Computed values

Formula; Case; Functional; Remark; Molecular ΔE_ads (negative for binding) [eV]
OH-terminated amorphous SiO2 (4.1 OH nm⁻²); "Mo(CO)6 adsorbed on a full inhibitor layer of acetic acid (bound by AcOH + OH* → C2H3O2* + H2O; 3.4 per nm²), 1.45 nm² surface unit cell"; optB88-vdW//r2SCAN+rVV10; "not checked against measurements; one patch of a glass that a learned potential made; the slab has a lower form"; -0.85